Relaxed structures from a DFT study of GaEt3 adsorbed on Ge(100)-(2×1), with one Cl on each dimer atom

They can include metastable forms and reference structures, such as a clean host or a free molecule. Learned potentials proposed many of the starting structures, and made any amorphous part.

A slab (C6Cl8GaGe56H31), relaxed in r2SCAN+rVV10 with the first 32 atoms held:
102
Lattice="11.3135 0 0 0 11.3135 0 0 0 32" pbc="T T F"
H 3.676 0.848 5.005
H 9.331 0.846 5
H 4.809 1.98 5.005
H 10.467 1.982 5
H 0.846 3.675 5
H 6.505 3.676 5.005
H 1.982 4.811 5
H 7.637 4.809 5.005
H 3.675 6.503 5
H 9.333 6.505 5.005
H 4.811 7.639 5
H 10.465 7.637 5.005
H 0.848 9.333 5.005
H 6.503 9.331 5
H 1.98 10.465 5.005
H 7.639 10.467 5
Ge 2.828 0 5.937
Ge 8.485 0 5.937
Ge 0 2.828 5.937
Ge 5.657 2.828 5.937
Ge 2.828 5.657 5.937
Ge 8.485 5.657 5.937
Ge 0 8.485 5.937
Ge 5.657 8.485 5.937
Ge 1.414 1.414 7.351
Ge 7.071 1.414 7.351
Ge 4.243 4.243 7.351
Ge 9.899 4.243 7.351
Ge 1.414 7.071 7.351
Ge 7.071 7.071 7.351
Ge 4.243 9.899 7.351
Ge 9.899 9.899 7.351
Ge 11.293 0.02 8.756
Ge 2.809 2.847 8.755
Ge 8.504 2.81 8.758
Ge 0.02 5.636 8.758
Ge 5.638 5.676 8.757
Ge 2.848 8.466 8.757
Ge 8.464 8.505 8.755
Ge 5.676 11.294 8.759
Ge 4.243 1.418 10.093
Ge 7.071 4.245 10.094
Ge 9.894 7.069 10.089
Ge 1.414 9.901 10.09
Ge 9.9 1.415 10.242
Ge 1.415 4.238 10.242
Ge 4.245 7.071 10.241
Ge 7.074 9.899 10.243
Ge 2.827 0.003 11.464
Ge 5.656 2.833 11.468
Ge 8.484 5.658 11.471
Ge 11.306 8.487 11.456
Ge 8.488 0.001 11.697
Ge 0.001 2.825 11.7
Ge 2.832 5.652 11.691
Ge 5.661 8.482 11.695
Ge 1.48 1.348 13.016
Ge 7.009 1.48 13.004
Ge 4.307 4.182 13.015
Ge 9.838 4.305 13.01
Ge 7.134 7.008 13.017
Ge 1.344 7.129 12.984
Ge 9.964 9.833 13.01
Ge 4.187 9.969 12.997
Ge 2.311 8.997 14.225
Ge 5.138 0.526 14.258
Ge 3.351 2.309 14.268
Ge 7.965 3.349 14.263
Ge 6.181 5.134 14.274
Ge 10.793 6.182 14.257
Ge 9.01 7.963 14.267
Ge 0.526 10.782 14.268
Cl 2.916 8.318 16.196
Cl 2.825 2.84 16.283
Cl 8.495 2.818 16.278
Cl 5.677 5.646 16.299
Cl 0.004 5.688 16.281
Cl 8.51 8.473 16.293
Cl 0.008 11.278 16.293
Cl 5.683 11.304 16.265
H 2.84 0.046 17.606
H 5.558 8.621 17.612
H 0.322 8.617 18.229
C 5.571 8.558 18.703
C 2.866 11.189 18.688
H 1.445 6.38 18.773
H 4.005 7.062 18.861
H 3.861 0.201 19.007
H 6.401 7.898 18.975
Ga 2.666 9.242 18.963
H 0.78 0.388 19.077
H 1.865 1.775 19.128
H 5.815 9.556 19.076
C 4.233 8.061 19.249
C 0.867 8.446 19.165
C 1.782 0.71 19.37
C 0.883 6.958 19.512
H 11.191 6.529 19.563
H 0.315 9.011 19.924
H 4.297 7.933 20.338
H 1.833 0.626 20.459
H 1.361 6.778 20.479

A slab (C6Cl8GaGe56H31), relaxed in r2SCAN+rVV10 with the first 32 atoms held:
102
Lattice="11.3135 0 0 0 11.3135 0 0 0 32" pbc="T T F"
H 3.676 0.848 5.005
H 9.331 0.846 5
H 4.809 1.98 5.005
H 10.467 1.982 5
H 0.846 3.675 5
H 6.505 3.676 5.005
H 1.982 4.811 5
H 7.637 4.809 5.005
H 3.675 6.503 5
H 9.333 6.505 5.005
H 4.811 7.639 5
H 10.465 7.637 5.005
H 0.848 9.333 5.005
H 6.503 9.331 5
H 1.98 10.465 5.005
H 7.639 10.467 5
Ge 2.828 0 5.937
Ge 8.485 0 5.937
Ge 0 2.828 5.937
Ge 5.657 2.828 5.937
Ge 2.828 5.657 5.937
Ge 8.485 5.657 5.937
Ge 0 8.485 5.937
Ge 5.657 8.485 5.937
Ge 1.414 1.414 7.351
Ge 7.071 1.414 7.351
Ge 4.243 4.243 7.351
Ge 9.899 4.243 7.351
Ge 1.414 7.071 7.351
Ge 7.071 7.071 7.351
Ge 4.243 9.899 7.351
Ge 9.899 9.899 7.351
Ge 11.294 0.019 8.757
Ge 2.81 2.847 8.758
Ge 8.505 2.808 8.757
Ge 0.019 5.638 8.758
Ge 5.636 5.677 8.756
Ge 2.848 8.466 8.758
Ge 8.464 8.506 8.757
Ge 5.676 11.294 8.758
Ge 4.243 1.413 10.096
Ge 7.067 4.24 10.089
Ge 9.897 7.071 10.091
Ge 1.416 9.901 10.092
Ge 9.899 1.413 10.243
Ge 1.414 4.242 10.242
Ge 4.244 7.071 10.243
Ge 7.071 9.9 10.245
Ge 2.828 0 11.471
Ge 5.659 2.827 11.469
Ge 8.477 5.657 11.46
Ge -0.001 8.487 11.462
Ge 8.486 0 11.7
Ge 0.001 2.827 11.696
Ge 2.83 5.655 11.695
Ge 5.657 8.485 11.7
Ge 1.478 1.353 13.013
Ge 7.011 1.479 13.015
Ge 4.307 4.179 13.008
Ge 9.827 4.305 12.996
Ge 7.133 7.004 13.011
Ge 1.353 7.138 13
Ge 9.967 9.836 13.009
Ge 4.18 9.962 13.013
Ge 10.788 6.177 14.238
Ge 5.135 0.523 14.264
Ge 3.354 2.308 14.264
Ge 7.963 3.355 14.271
Ge 6.173 5.137 14.27
Ge 9.002 7.97 14.266
Ge 2.304 9.006 14.264
Ge 0.523 10.794 14.268
Cl 0.071 5.497 16.211
Cl 0.008 0.014 16.285
Cl 5.644 0.004 16.287
Cl 2.859 2.828 16.288
Cl 8.496 2.836 16.288
Cl 5.629 5.664 16.281
Cl 2.808 8.452 16.28
Cl 8.458 8.534 16.265
H 8.565 5.785 17.622
H 11.269 8.552 17.649
H 2.432 5.881 18.252
H 1.32 3.599 18.63
C 8.502 5.74 18.712
C 11.216 8.386 18.731
H 10.065 4.258 18.976
H 7.667 5.075 18.954
Ga 0.067 6.438 19.013
H 10.222 8.734 19.03
H 8.232 6.742 19.055
H 1.993 8.856 19.149
C 1.873 5.641 19.165
H 0.938 10.264 19.189
C 9.819 5.267 19.324
C 1.866 4.133 19.413
C 0.995 9.198 19.431
H 2.874 3.708 19.454
H 2.406 6.159 19.97
H 1.372 3.886 20.357
H 9.718 5.178 20.414
H 0.926 9.112 20.519

A slab (C6Cl8GaGe56H31), relaxed in r2SCAN+rVV10 with the first 32 atoms held:
102
Lattice="11.3135 0 0 0 11.3135 0 0 0 32" pbc="T T F"
H 3.676 0.848 5.005
H 9.331 0.846 5
H 4.809 1.98 5.005
H 10.467 1.982 5
H 0.846 3.675 5
H 6.505 3.676 5.005
H 1.982 4.811 5
H 7.637 4.809 5.005
H 3.675 6.503 5
H 9.333 6.505 5.005
H 4.811 7.639 5
H 10.465 7.637 5.005
H 0.848 9.333 5.005
H 6.503 9.331 5
H 1.98 10.465 5.005
H 7.639 10.467 5
Ge 2.828 0 5.937
Ge 8.485 0 5.937
Ge 0 2.828 5.937
Ge 5.657 2.828 5.937
Ge 2.828 5.657 5.937
Ge 8.485 5.657 5.937
Ge 0 8.485 5.937
Ge 5.657 8.485 5.937
Ge 1.414 1.414 7.351
Ge 7.071 1.414 7.351
Ge 4.243 4.243 7.351
Ge 9.899 4.243 7.351
Ge 1.414 7.071 7.351
Ge 7.071 7.071 7.351
Ge 4.243 9.899 7.351
Ge 9.899 9.899 7.351
Ge 11.294 0.019 8.759
Ge 2.809 2.848 8.758
Ge 8.505 2.808 8.757
Ge 0.021 5.637 8.754
Ge 5.638 5.676 8.759
Ge 2.846 8.468 8.758
Ge 8.465 8.505 8.758
Ge 5.675 11.296 8.756
Ge 4.242 1.414 10.094
Ge 7.073 4.242 10.093
Ge 9.906 7.073 10.088
Ge 1.414 9.901 10.098
Ge 9.899 1.415 10.245
Ge 1.412 4.243 10.242
Ge 4.24 7.073 10.242
Ge 7.07 9.903 10.241
Ge 2.83 0.002 11.473
Ge 5.658 2.828 11.467
Ge 8.497 5.656 11.458
Ge 11.311 8.486 11.471
Ge 8.483 0.001 11.699
Ge -0.001 2.83 11.7
Ge 2.821 5.661 11.695
Ge 5.653 8.491 11.693
Ge 1.475 1.353 13.013
Ge 7.004 1.475 13.015
Ge 4.294 4.176 13.001
Ge 9.837 4.309 13.015
Ge 7.141 7.012 12.984
Ge 1.346 7.136 13.015
Ge 9.957 9.834 13.014
Ge 4.178 9.962 13.018
Ge 6.183 5.137 14.218
Ge 5.133 0.521 14.275
Ge 3.351 2.306 14.266
Ge 7.96 3.351 14.262
Ge 10.787 6.182 14.273
Ge 8.998 7.962 14.269
Ge 2.3 9.01 14.269
Ge 0.516 10.794 14.264
Cl 5.711 5.798 16.225
Cl 5.639 0.005 16.299
Cl 11.309 0.015 16.281
Cl 2.857 2.864 16.283
Cl 8.433 2.862 16.301
Cl 11.309 5.659 16.292
Cl 2.807 8.492 16.29
Cl 8.454 8.484 16.283
H 2.787 5.668 17.619
H 5.458 8.345 17.718
H 5.47 3.124 18.299
C 2.908 5.668 18.709
C 5.506 8.353 18.81
H 2.35 3.58 19.028
H 7.698 4.199 18.954
H 2.583 6.661 19.037
H 7.011 6.795 18.974
H 0.978 4.684 19.057
Ga 4.842 5.447 19.06
H 6.154 9.189 19.095
H 4.501 8.588 19.17
C 5.612 3.64 19.257
C 2.033 4.58 19.333
C 6.009 7.018 19.358
H 7.5 2.614 19.698
C 7.087 3.627 19.658
H 5.01 3.073 19.977
H 2.079 4.603 20.425
H 6.129 7.082 20.448
H 7.239 4.077 20.642

A slab (C6Cl8GaGe56H31), relaxed in r2SCAN+rVV10 with the first 32 atoms held:
102
Lattice="11.3135 0 0 0 11.3135 0 0 0 32" pbc="T T F"
H 3.676 0.848 5.005
H 9.331 0.846 5
H 4.809 1.98 5.005
H 10.467 1.982 5
H 0.846 3.675 5
H 6.505 3.676 5.005
H 1.982 4.811 5
H 7.637 4.809 5.005
H 3.675 6.503 5
H 9.333 6.505 5.005
H 4.811 7.639 5
H 10.465 7.637 5.005
H 0.848 9.333 5.005
H 6.503 9.331 5
H 1.98 10.465 5.005
H 7.639 10.467 5
Ge 2.828 0 5.937
Ge 8.485 0 5.937
Ge 0 2.828 5.937
Ge 5.657 2.828 5.937
Ge 2.828 5.657 5.937
Ge 8.485 5.657 5.937
Ge 0 8.485 5.937
Ge 5.657 8.485 5.937
Ge 1.414 1.414 7.351
Ge 7.071 1.414 7.351
Ge 4.243 4.243 7.351
Ge 9.899 4.243 7.351
Ge 1.414 7.071 7.351
Ge 7.071 7.071 7.351
Ge 4.243 9.899 7.351
Ge 9.899 9.899 7.351
Ge 11.294 0.018 8.758
Ge 2.808 2.848 8.758
Ge 8.506 2.808 8.757
Ge 0.019 5.638 8.758
Ge 5.638 5.677 8.757
Ge 2.848 8.466 8.757
Ge 8.466 8.505 8.759
Ge 5.677 11.293 8.757
Ge 4.241 1.41 10.09
Ge 7.072 4.243 10.09
Ge 9.902 7.073 10.095
Ge 1.414 9.899 10.094
Ge 9.901 1.415 10.243
Ge 1.413 4.243 10.244
Ge 4.243 7.071 10.242
Ge 7.072 9.9 10.245
Ge 2.826 0 11.469
Ge 5.659 2.823 11.458
Ge 8.485 5.657 11.465
Ge 0.004 8.484 11.472
Ge 8.487 0.002 11.698
Ge -0.001 2.828 11.7
Ge 2.828 5.658 11.697
Ge 5.655 8.486 11.697
Ge 1.479 1.353 13.014
Ge 7.007 1.481 13.007
Ge 4.307 4.171 12.994
Ge 9.834 4.31 13.008
Ge 7.138 7.012 13.007
Ge 1.356 7.134 13.018
Ge 9.966 9.839 13.009
Ge 4.178 9.963 13.009
Ge 6.173 5.134 14.246
Ge 5.139 0.519 14.261
Ge 3.356 2.305 14.267
Ge 7.969 3.347 14.271
Ge 10.794 6.178 14.266
Ge 9.014 7.964 14.259
Ge 2.309 9.01 14.273
Ge 0.524 10.792 14.268
Cl 5.454 5.744 16.205
Cl 2.833 2.834 16.284
Cl 8.546 2.792 16.263
Cl 11.299 5.667 16.292
Cl 2.826 8.512 16.3
Cl 8.494 8.474 16.28
Cl 0.004 11.306 16.289
Cl 5.676 11.281 16.265
H 5.792 8.495 17.535
H 5.778 2.826 17.571
H 8.359 5.701 17.651
C 5.768 8.603 18.621
C 5.728 2.727 18.658
C 8.195 5.566 18.727
H 5.141 9.474 18.841
H 5.11 1.849 18.867
H 8.546 4.554 18.949
H 6.784 8.849 18.94
H 6.742 2.502 19
H 4.158 4.191 18.964
Ga 6.241 5.641 19.029
H 4.211 7.147 19.007
C 5.181 3.996 19.306
H 10.086 6.516 19.288
C 5.251 7.337 19.299
H 8.716 7.618 19.262
C 9.016 6.597 19.505
H 5.1 3.859 20.392
H 5.216 7.481 20.387
H 8.899 6.478 20.585

A slab (C6Cl8GaGe56H31), relaxed in r2SCAN+rVV10 with the first 32 atoms held:
102
Lattice="11.3135 0 0 0 11.3135 0 0 0 32" pbc="T T F"
H 3.676 0.848 5.005
H 9.331 0.846 5
H 4.809 1.98 5.005
H 10.467 1.982 5
H 0.846 3.675 5
H 6.505 3.676 5.005
H 1.982 4.811 5
H 7.637 4.809 5.005
H 3.675 6.503 5
H 9.333 6.505 5.005
H 4.811 7.639 5
H 10.465 7.637 5.005
H 0.848 9.333 5.005
H 6.503 9.331 5
H 1.98 10.465 5.005
H 7.639 10.467 5
Ge 2.828 0 5.937
Ge 8.485 0 5.937
Ge 0 2.828 5.937
Ge 5.657 2.828 5.937
Ge 2.828 5.657 5.937
Ge 8.485 5.657 5.937
Ge 0 8.485 5.937
Ge 5.657 8.485 5.937
Ge 1.414 1.414 7.351
Ge 7.071 1.414 7.351
Ge 4.243 4.243 7.351
Ge 9.899 4.243 7.351
Ge 1.414 7.071 7.351
Ge 7.071 7.071 7.351
Ge 4.243 9.899 7.351
Ge 9.899 9.899 7.351
Ge 11.292 0.021 8.759
Ge 2.808 2.847 8.758
Ge 8.502 2.811 8.761
Ge 0.016 5.635 8.755
Ge 5.639 5.675 8.758
Ge 2.848 8.465 8.754
Ge 8.466 8.505 8.759
Ge 5.678 11.297 8.755
Ge 4.246 1.414 10.092
Ge 7.069 4.245 10.104
Ge 9.898 7.066 10.092
Ge 1.415 9.897 10.089
Ge 9.896 1.418 10.248
Ge 1.396 4.231 10.24
Ge 4.242 7.07 10.237
Ge 7.082 9.917 10.24
Ge 2.829 0.001 11.457
Ge 5.654 2.826 11.478
Ge 8.489 5.656 11.479
Ge 11.31 8.484 11.458
Ge 8.496 0.008 11.717
Ge 11.305 2.818 11.718
Ge 2.811 5.65 11.673
Ge 5.664 8.501 11.671
Ge 1.46 1.308 13.011
Ge 7.014 1.494 13.04
Ge 4.27 4.178 12.994
Ge 9.822 4.3 13.046
Ge 7.136 7.043 12.991
Ge 1.349 7.124 12.988
Ge 10.005 9.855 13.014
Ge 4.189 9.961 12.987
Ge 6.113 5.202 14.211
Ge 9.022 7.984 14.246
Ge 2.308 9.004 14.21
Ge 5.128 0.522 14.251
Ge 3.326 2.291 14.25
Ge 7.884 3.429 14.291
Ge 10.793 6.186 14.262
Ge 0.552 10.764 14.32
H 9.408 0.466 15.839
H 10.589 1.792 15.821
Cl 5.549 5.768 16.21
C 0.143 11.158 16.195
C 10.324 0.845 16.3
Cl 2.75 2.727 16.288
Cl 0 5.673 16.289
Cl 2.812 8.484 16.255
Cl 8.562 8.534 16.289
Cl 5.663 11.301 16.273
Cl 8.138 3.176 16.416
H 1.076 0.231 16.62
H 11.219 10.199 16.663
H 10.1 1.079 17.342
H 3.262 10.888 17.954
H 0.279 8.382 18.073
H 10.159 10.324 18.934
C 3.107 10.994 19.033
H 3.631 1.79 19.138
C 11.311 8.481 19.124
H 10.447 7.831 19.284
Ga 1.18 11.176 19.292
H 5 0.701 19.357
Cl 0.544 1.952 19.416
C 11.003 9.928 19.506
H 3.417 10.038 19.465
C 3.938 0.841 19.578
H 0.824 8.074 19.712
H 10.7 9.999 20.556
H 3.837 0.939 20.66

A slab (C6Cl8GaGe56H31), relaxed in r2SCAN+rVV10 with the first 32 atoms held:
102
Lattice="11.3135 0 0 0 11.3135 0 0 0 32" pbc="T T F"
H 3.676 0.848 5.005
H 9.331 0.846 5
H 4.809 1.98 5.005
H 10.467 1.982 5
H 0.846 3.675 5
H 6.505 3.676 5.005
H 1.982 4.811 5
H 7.637 4.809 5.005
H 3.675 6.503 5
H 9.333 6.505 5.005
H 4.811 7.639 5
H 10.465 7.637 5.005
H 0.848 9.333 5.005
H 6.503 9.331 5
H 1.98 10.465 5.005
H 7.639 10.467 5
Ge 2.828 0 5.937
Ge 8.485 0 5.937
Ge 0 2.828 5.937
Ge 5.657 2.828 5.937
Ge 2.828 5.657 5.937
Ge 8.485 5.657 5.937
Ge 0 8.485 5.937
Ge 5.657 8.485 5.937
Ge 1.414 1.414 7.351
Ge 7.071 1.414 7.351
Ge 4.243 4.243 7.351
Ge 9.899 4.243 7.351
Ge 1.414 7.071 7.351
Ge 7.071 7.071 7.351
Ge 4.243 9.899 7.351
Ge 9.899 9.899 7.351
Ge 11.296 0.012 8.755
Ge 8.496 2.812 8.755
Ge 2.814 2.852 8.753
Ge 0.023 5.643 8.755
Ge 5.634 5.68 8.761
Ge 2.853 8.463 8.76
Ge 8.465 8.5 8.759
Ge 5.673 11.292 8.76
Ge 4.244 1.422 10.094
Ge 7.067 4.25 10.096
Ge 9.905 7.071 10.098
Ge 1.421 9.895 10.094
Ge 9.883 1.401 10.222
Ge 1.443 4.27 10.234
Ge 7.038 9.865 10.243
Ge 4.257 7.086 10.259
Ge 5.649 2.843 11.478
Ge 8.473 5.672 11.466
Ge 0.011 8.483 11.477
Ge 2.846 11.301 11.463
Ge 0.005 2.841 11.616
Ge 2.858 5.684 11.726
Ge 8.46 11.274 11.657
Ge 5.657 8.462 11.773
Ge 1.454 1.378 12.918
Ge 9.861 4.287 12.927
Ge 6.995 1.43 12.97
Ge 9.9 9.791 12.982
Ge 4.336 4.213 13.062
Ge 7.178 6.993 13.096
Ge 1.355 7.137 13.056
Ge 4.159 9.967 13.083
Ge 3.287 2.336 14.203
Ge 8.052 3.246 14.172
Ge 10.749 6.163 14.204
Ge 0.409 10.882 14.161
Ge 5.08 0.591 14.262
Ge 6.31 5.031 14.305
Ge 2.181 9.118 14.263
Ge 9.031 7.962 14.362
Cl 5.054 7.908 15.284
H 8.454 10.516 16.006
Cl 8.663 2.621 16.145
Cl 11.206 0.163 16.175
Cl 2.68 2.771 16.226
Cl 11.173 5.566 16.248
H 7.029 9.495 16.238
C 8.89 8.401 16.272
Cl 5.427 0.377 16.384
Cl 6.186 5.098 16.486
Cl 2.195 8.966 16.506
C 8.064 9.644 16.536
H 9.927 8.509 16.606
H 2.635 5.668 16.703
H 8.479 7.512 16.755
Ga 4.182 7.551 17.374
C 3.11 5.948 17.646
H 8.071 9.892 17.602
H 3.781 5.129 17.908
H 5.453 9.6 18.151
H 1.378 6.971 18.507
H 7.014 7.633 18.591
C 2.071 6.162 18.747
C 5.107 8.699 18.657
H 1.469 5.262 18.898
C 6.268 7.953 19.322
H 4.375 9.014 19.406
H 2.542 6.402 19.703
H 5.93 7.056 19.846
H 6.78 8.583 20.054

A slab (C6Cl8GaGe56H31), relaxed in r2SCAN+rVV10 with the first 32 atoms held:
102
Lattice="11.3135 0 0 0 11.3135 0 0 0 32" pbc="T T F"
H 3.676 0.848 5.005
H 9.331 0.846 5
H 4.809 1.98 5.005
H 10.467 1.982 5
H 0.846 3.675 5
H 6.505 3.676 5.005
H 1.982 4.811 5
H 7.637 4.809 5.005
H 3.675 6.503 5
H 9.333 6.505 5.005
H 4.811 7.639 5
H 10.465 7.637 5.005
H 0.848 9.333 5.005
H 6.503 9.331 5
H 1.98 10.465 5.005
H 7.639 10.467 5
Ge 2.828 0 5.937
Ge 8.485 0 5.937
Ge 0 2.828 5.937
Ge 5.657 2.828 5.937
Ge 2.828 5.657 5.937
Ge 8.485 5.657 5.937
Ge 0 8.485 5.937
Ge 5.657 8.485 5.937
Ge 1.414 1.414 7.351
Ge 7.071 1.414 7.351
Ge 4.243 4.243 7.351
Ge 9.899 4.243 7.351
Ge 1.414 7.071 7.351
Ge 7.071 7.071 7.351
Ge 4.243 9.899 7.351
Ge 9.899 9.899 7.351
Ge 11.292 0.022 8.756
Ge 2.806 2.849 8.756
Ge 8.502 2.817 8.757
Ge 0.012 5.638 8.763
Ge 5.639 5.675 8.76
Ge 2.856 8.462 8.752
Ge 8.467 8.503 8.76
Ge 5.679 11.286 8.757
Ge 4.247 1.413 10.079
Ge 7.075 4.25 10.104
Ge 9.887 7.066 10.108
Ge 1.422 9.898 10.075
Ge 9.896 1.422 10.238
Ge 1.409 4.242 10.245
Ge 4.245 7.07 10.245
Ge 7.073 9.892 10.25
Ge 2.827 0.004 11.447
Ge 0.019 8.481 11.448
Ge 5.663 2.815 11.454
Ge 8.465 5.669 11.508
Ge 8.485 0.011 11.691
Ge 11.301 2.834 11.703
Ge 2.836 5.644 11.692
Ge 5.666 8.471 11.711
Ge 1.474 1.345 12.994
Ge 7.016 1.489 13.015
Ge 4.34 4.181 12.983
Ge 9.818 4.301 13.035
Ge 1.358 7.127 13.001
Ge 9.981 9.842 12.969
Ge 4.183 9.972 12.982
Ge 7.084 6.976 13.086
Ge 5.131 0.527 14.246
Ge 3.351 2.315 14.222
Ge 9.021 7.981 14.215
Ge 2.327 9.003 14.239
Ge 7.91 3.394 14.277
Ge 10.791 6.186 14.262
Ge 0.53 10.785 14.259
Ge 6.096 5.135 14.387
H 4.412 5.697 16.145
Cl 2.809 2.837 16.249
C 5.456 5.384 16.233
Cl 2.97 8.43 16.225
Cl 8.639 8.75 16.219
Cl 0.013 0.056 16.269
Cl 8.434 2.841 16.303
Cl 11.275 5.738 16.314
Cl 5.636 11.309 16.276
H 5.46 4.374 16.653
H 6.215 7.366 16.669
H 7.331 6.066 17.106
C 6.279 6.35 17.061
H 0.4 8.542 17.611
H 5.915 6.371 18.091
H 6.631 9.212 18.412
H 8.563 10.874 18.406
C 0.31 8.642 18.697
H 0.75 9.614 18.942
H 2.096 7.467 19.095
Ga 9.705 8.726 19.054
H 0.596 6.536 19.166
C 8.402 10.178 19.236
C 6.943 9.737 19.317
C 1.046 7.503 19.397
H 6.274 10.592 19.448
Cl 8.872 6.764 19.555
H 8.69 10.726 20.141
H 6.78 9.053 20.151
H 1.022 7.614 20.483

The free adsorbate (C6GaH15), relaxed in r2SCAN+rVV10:
22
C6GaH15
Ga 0.002 -0.001 -0.006
C 2.89 -0.545 -0.394
C 1.549 -1.218 -0.103
H 3.715 -1.262 -0.435
H 2.874 -0.015 -1.349
H 3.142 0.193 0.371
H 1.592 -1.773 0.842
H 1.326 -1.98 -0.859
C -1.014 2.779 -0.104
C 0.252 1.937 -0.263
H -1.441 2.676 0.896
H -0.827 3.845 -0.266
H -1.789 2.476 -0.811
H 0.689 2.083 -1.258
H 1.03 2.272 0.432
C -1.875 -2.235 0.516
C -1.8 -0.718 0.345
H -1.522 -2.758 -0.375
H -1.253 -2.576 1.347
H -2.894 -2.581 0.712
H -2.192 -0.209 1.233
H -2.453 -0.389 -0.472
